Simulation summary

formula	space group	method	net moment [μB/atom]
Cr₆Ni₁₆Si₇ (chromium nickel silicide)	Fm-3m	r²SCAN	0.3
CdWN₂ (cadmium tungsten nitride)	P6₃/mmc	r²SCAN+rVV10	0.0